Simulation summary

1. monoclinic TiZrHfN2 (space group #8): AM05 density of states within about 0.2 eV of the Fermi level 0.438 states/eV per atom
2. rhombohedral Zr4N3 (space group #160), +1.6% (0001) biaxial strain: LDA (remark: doubtful: the average over energy may be far from the value at the Fermi level itself, and can even change the other way) density of states within about 0.2 eV of the Fermi level 0.669 states/eV per atom
3. monoclinic PtCo2MoSi5 (space group #8): r2SCAN density of states within about 0.2 eV of the Fermi level 0.088 states/eV per atom
4. hexagonal MoN (space group #194), +2.4% axial strain in the [1-100] direction: HSE06 density of states within about 0.2 eV of the Fermi level 0.289 states/eV per atom, energy relative to the unstrained cell 10.16 meV/atom, uniaxial stress, positive in tension 13.54 GPa
5. tetragonal Ag5ZrLu4 (space group #123): HSE12s density of states within about 0.2 eV of the Fermi level 0.658 states/eV per atom
6. orthorhombic Cu5Ta (space group #65): r2SCAN density of states within about 0.2 eV of the Fermi level 0.547 states/eV per atom, shear modulus (Hill average) 47.76 GPa, Young's modulus (Hill average) 131.2 GPa, Poisson's ratio (Hill average) 0.373, longitudinal speed of sound in a polycrystal 4.662 km/s, transverse speed of sound in a polycrystal 2.098 km/s
7. W4Ru2CoCu (space group Amm2), +2% uniaxial strain along [001], other dimensions held: r2SCAN density of states within about 0.2 eV of the Fermi level 0.656 states/eV per atom, uniaxial stress, positive in tension 8.255 GPa
8. trigonal Ta2HfSiC4 (space group #156): r2SCAN density of states within about 0.2 eV of the Fermi level 0.501 states/eV per atom, shear modulus (Hill average) 72.50 GPa, Young's modulus (Hill average) 193.1 GPa, elastic constant C11 316.2 GPa, elastic constant C12 127.6 GPa, elastic constant C13 141.7 GPa
9. cubic VO2 (space group #225), at the lattice parameters of WO2: PBEsol density of states within about 0.2 eV of the Fermi level 0.809 states/eV per atom, mean Fermi velocity 1.224 10⁵ m/s, spin polarisation near the Fermi level 99.99 %, shear modulus (Hill average) 77.22 GPa, Young's modulus (Hill average) 199.0 GPa, elastic constant C11 421.0 GPa
10. hexagonal V2CSb (space group #194), under biaxial strain of +4.5% in the (0001) plane, other dimensions fixed: PBEsol density of states within about 0.2 eV of the Fermi level 1.006 states/eV per atom, energy relative to the unstrained cell 60.33 meV/atom, mean in-plane stress, positive in tension 15.17 GPa
11. monoclinic Sb3AsSeS2 (space group #8), at the lattice parameters of Tl3AsSeS2: r2SCAN+rVV10 density of states within about 0.2 eV of the Fermi level 0.168 states/eV per atom
12. rock-salt LuBi (space group Fm-3m), -1.5% uniaxial strain along [001]: rev-vdW-DF2 density of states within about 0.2 eV of the Fermi level 0.149 states/eV per atom, energy relative to the unstrained cell 2.990 meV/atom, uniaxial stress, positive in tension -2.238 GPa
13. orthorhombic Zr2HfN (space group #71), -0.75% (001) biaxial strain: TM density of states within about 0.2 eV of the Fermi level 0.546 states/eV per atom, mean Fermi velocity 3.740 10⁵ m/s
14. rhombohedral Ni2SSe2 (space group #166): rev-vdW-DF2 density of states within about 0.2 eV of the Fermi level 0.623 states/eV per atom
15. tetragonal AuRh5 (space group #123), at the lattice parameters of Rh5Ni: r2SCAN-L density of states within about 0.2 eV of the Fermi level 1.199 states/eV per atom
16. hexagonal Ru3Ti3Si2Ge (space group #174): HSE06 density of states within about 0.2 eV of the Fermi level 0.380 states/eV per atom
17. monoclinic SnNb2S6 (space group #12): r2SCAN+rVV10 density of states within about 0.2 eV of the Fermi level 0.431 states/eV per atom
18. cubic AlPt7 (space group #225): r2SCAN+SOC density of states within about 0.2 eV of the Fermi level 0.925 states/eV per atom
19. monoclinic Sn2Au3Ni3 (space group #6), +0.8% (001) biaxial strain: PBEsol density of states within about 0.2 eV of the Fermi level 0.519 states/eV per atom, energy relative to the unstrained cell 0.385 meV/atom, mean in-plane stress, positive in tension 0.600 GPa
20. monoclinic FeMn5 (space group #8), -1.6% (100) biaxial strain: HSEsol density of states within about 0.2 eV of the Fermi level 0.804 states/eV per atom
21. Cd3PbTe4 (space group Pm-3m), on the lattice of Hg3PbTe4: TM density of states within about 0.2 eV of the Fermi level 0.239 states/eV per atom
22. tetragonal CdAuY4 (space group #123): WC density of states within about 0.2 eV of the Fermi level 1.698 states/eV per atom
23. monoclinic Mo4Ta2C3 (space group #8): PBEsol density of states within about 0.2 eV of the Fermi level 0.420 states/eV per atom, energy relative to the C2/m order with 50% unlike pairs -4.955 meV/atom
24. tetragonal Cu8Ag (space group #139): PBEsol density of states within about 0.2 eV of the Fermi level 0.301 states/eV per atom